We ran DD-PBE0 on HSE06 geometries on the complex formed by strontium incorporated on the hafnium sublattice and titanium incorporated on the hafnium sublattice in m-HfO2 (charge -1, spin 1/2, about C1 symmetry, nucleus: Hf with 7 O at 1.98 to 2.31 Å, 2.2 Å from the atom with the most spin) (remark: this charge is never the stable one; the isotropic part lacks core polarization) and found that its Hf-177 isotropic HFCC is -19.1 MHz and its dipolar ¹⁷⁷Hf hyperfine coupling constant T (A∥ = a_iso + 2T) is 0.64 MHz. When platinum incorporated on the hafnium sublattice in ordered Hf0.5Zr0.5O2 in Pc (polar orthorhombic phase, Hf and Zr in alternate (001) planes, charge -3, spin 1/2, about C1 symmetry, nucleus: Hf with 7 O at 1.99 to 2.29 Å, 3.21 Å from the atom with the most spin) is calculated with r2SCAN on HSE06 geometries (remark: hardly checked against measurements for such a metal; this charge is never the stable one; the isotropic part lacks core polarization), the Hf-177 isotropic HFCC is -4.75 MHz and the dipolar ¹⁷⁷Hf hyperfine coupling constant T (A∥ = a_iso + 2T) is -0.24 MHz.